Simulation summary

Crystal & Case & Method & Remark & non-dissociative adsorption energy (negative if bound) [eV] \\
\hline
bare (100) face of TiN & RuO4 adsorbed on a full inhibitor layer of trimethoxy(propyl)silane (bound by Si(nPr)(OMe)3 → SiC5H13O2* + CH3O*; 1.7 per nm²), 1.78 nm² cell & rev-vdW-DF2//r2SCAN+rVV10 & not checked against measurements & -3.04 \\
clean copper (111) surface & tricarbonyl(trimethylenemethane)ruthenium adsorbed on a full inhibitor layer of pivalic acid (bound by tBuCOOH → C5H9O2* + ½ H2; 3.4 per nm²), less one molecule per cell,, 1.48 nm² cell & optB88-vdW//r2SCAN+rVV10 & not checked against measurements; the inhibitors move aside, over an unknown barrier & -0.47 \\
amorphous SiO$_{2}$ with a methylated surface, used as a model of SiOCH, having 2.8 Si-CH$_{3}$ and 1.4 OH per square nanometer & (ethylcyclopentadienyl)(pyrrolyl)ruthenium adsorbed, 1.45 nm² cell & r2SCAN+rVV10 & not checked against measurements; one patch of a glass that a learned potential made; the slab may have a lower form & -1.06 \\
bare Ru(0001) & dicarbonyl(cyclopentadienyl)cobalt adsorbed on a full inhibitor layer of acetylacetone (enol) (bound by Hacac → C5H7O2* + ½ H2; 2.5 per nm²), less one molecule per cell,, 1.57 nm² cell & optB88-vdW//r2SCAN+rVV10 & not checked against measurements & -0.90 \\
amorphous HfO$_{2}$ film surface with an areal OH density of 6.7/nm² & MoO2Cl2 adsorbed on a full inhibitor layer of acetic acid (bound by AcOH + OH* → C2H3O2* + H2O; 6.7 per nm²), 1.19 nm² cell & optB88-vdW//r2SCAN+rVV10 & not checked against measurements; one patch of a glass that a learned potential made & -1.08 \\
clean tungsten (110) surface & bis(ethylbenzene)molybdenum adsorbed on a full inhibitor layer of bis(dimethylamino)dimethylsilane (bound by SiMe2(NMe2)2 → SiC4H12N* + C2H6N*; 1.3 per nm²), less one molecule per cell,, 1.48 nm² cell & optB88-vdW//r2SCAN+rVV10 & not checked against measurements; a structure isn't fully relaxed; crowded by its periodic images & -2.61 \\
amorphous TiO2 with 4.1 OH per nm² & MoF6 adsorbed, 1.46 nm² cell & rev-vdW-DF2//r2SCAN+rVV10 & not checked against measurements; one patch of a glass that a learned potential made & -0.62 \\
bare Pt(111) & tetrakis(dimethylamido)hafnium adsorbed on a full inhibitor layer of aniline (bound by aniline → aniline*; 1.8 per nm²), less one molecule per cell,, 1.67 nm² cell & optB88-vdW//r2SCAN+rVV10 & not checked against measurements & -2.17 \\